Simulation summary

According to DFT (LDA), ZrAgSn (F-43m, no. 216) has a theoretical band gap of 0.00 eV.
According to DFT-HSE06, Ru2Al2Ge (P-3m1, no. 164) has a theoretical band gap of 0.00 eV.
According to DFT-r2SCAN, ordered Ta1.5Nb2.5Au (Amm2, no. 38) (pressurized to 2 GPa) has a theoretical band gap of 0.00 eV.
At the PBEsol+SOC level, CoPtCu10 (C2/m, no. 12) shows a theoretical band gap of 0.00 eV.